DFT results

formula, space group, theory, average distance from the Cr site to its 6 nearest neighbors [Å]
Cr3Pb3STe5, Cm, r2SCAN, 2.943